{"formula": "wurtzite gallium nitride", "sg": "P63mc, hexagonal", "case": "interstitial Ni atom, q = 0", "xc": "r2SCAN", "remark": "such values missed their lab check, which had only other elements", "Ga 2p initial-state CLS (binding-energy scale, perfect-crystal reference) of one atom at a distance of 2.1 Å from the defect centre [eV]": 0.38, "initial-state Ga 2p BE shift vs. pristine bulk (one atom at 2.3 Å from the defect center, lower-valued of 2 distinct environments there) [eV]": -0.03, "Ga 2p BE shift vs. defect-free bulk in the initial-state approximation (single atom 2.3 Å from the defect centre, higher-valued of 2 environments at this distance) [eV]": 0.08, "initial-state Ga 2p BE shift vs. pristine bulk (one atom at 2.5 Å from the defect center, lower-valued of 2 distinct environments there) [eV]": -0.12, "Ga 2p BE shift vs. defect-free bulk in the initial-state approximation (single atom 2.5 Å from the defect centre, higher-valued of 2 environments at this distance) [eV]": -0.03, "Ga 2p initial-state CLS (binding-energy scale, perfect-crystal reference) of one atom at a distance of 2.8 Å from the defect centre [eV]": -0.02}